At the r²SCAN level, a Ga atom (bonded to 5 O; 3.88 Å from the defect) at interstitial H (charge -1; as H on metal; nearest metals Ga at 1.6 Å, Ga at 1.6 Å, Ga at 2.9 Å, Ga at 3.0 Å and Ga at 3.3 Å) in amorphous oxide of Ga and Zn in the atomic ratio 5:1 (remark: such values missed their lab check; a learned potential made the glass; usually not the lowest form at this charge) shows a gallium-71 quadrupolar coupling C_Q of -15.3 MHz and a η (EFG) of 0.76.
According to HSE06 on r²SCAN geometries, a Ga atom (bonded to 5 O at 1.87 to 2.03 Å) in amorphous oxide of In and Ga in the atomic ratio 1:2 (melt-quench model no. 7, without defects) (remark: such values missed their lab check; a learned potential made the glass) has a gallium-71 quadrupolar coupling C_Q of 11.8 MHz.
At the LAK on r²SCAN geometries level, a Ga atom (bonded to 4 O; 3.55 Å from the defect) at interstitial H (charge -1; as H on metal; nearest metals In at 1.8 Å, In at 2.0 Å, Ga at 2.8 Å, Ga at 2.8 Å and In at 3.2 Å) in amorphous oxide of In and Ga in the atomic ratio 1:5 (remark: such values missed their lab check; a learned potential made the glass; usually not the lowest form at this charge; includes a lasting rearrangement of the glass) shows a gallium-71 quadrupolar coupling C_Q of 8.6 MHz.
At the HSE06 on r²SCAN geometries level, a Ga atom (with a share of the trapped electrons; neighbours O at 1.89, 1.91 and 1.95 Å; nearest metal Ga at 2.47 Å; 4.14 Å from the defect) at interstitial H (charge -1; as a hydroxyl; nearest metals Ga at 2.5 Å, Ga at 2.7 Å, Ga at 3.1 Å, Ga at 3.3 Å and Ga at 3.3 Å) in amorphous oxide of Ga and Zn in the atomic ratio 2:1 (remark: such values missed their lab check; a learned potential made the glass; metals trap two of the electrons; includes a lasting rearrangement of the glass) shows a gallium-71 quadrupolar coupling C_Q of -27.9 MHz and a η (EFG) of 0.20.
At the r²SCAN level, a Ga atom (bonded to 5 O; 3.68 Å from the defect) at an O vacancy with one H 2.1 Å away (charge -1; as H on metal; the missing O was bonded to 3 Ga; the metals nearest to the vacant site are Ga at 1.4 Å, Ga at 1.6 Å, Ga at 2.2 Å, Ga at 3.2 Å and Ga at 3.6 Å) in am-Ga2O3 (remark: such values missed their lab check; a learned potential made the glass; metals trap two of the electrons) shows a gallium-71 quadrupolar coupling C_Q of 11.3 MHz and a η (EFG) of 0.35.
At the LAK on r²SCAN geometries level, a Ga atom (bonded to 5 O; 3.61 Å from the defect) at interstitial H (charge +1; as a hydroxyl; nearest metals Ga at 2.4 Å, Zn at 2.5 Å, Ga at 3.1 Å, Ga at 3.2 Å and Ga at 3.3 Å) in In-Ga-Zn oxide (amorphous, 1:4:1 metal atomic ratio) (remark: such values missed their lab check; a learned potential made the glass; includes a lasting rearrangement of the glass) shows a gallium-71 quadrupolar coupling C_Q of 7.4 MHz.
At the HSE06 on r²SCAN geometries level, a Ga atom (neighbours O at 1.85, 1.86 and 1.87 Å; H at 1.62 Å; nearest metal Ga at 3.05 Å; 1.62 Å from the defect) at an O vacancy holding one H (charge +1; as H on metal; the missing O was bonded to 2 In and 2 Ga; nearest metals Ga at 1.9 Å, Ga at 2.2 Å, In at 2.4 Å, In at 2.4 Å and Zn at 3.5 Å) in In-Ga-Zn oxide (amorphous, 2:3:1 metal atomic ratio) (remark: such values missed their lab check; a learned potential made the glass) shows a gallium-71 quadrupolar coupling C_Q of 8.6 MHz and a η (EFG) of 0.44.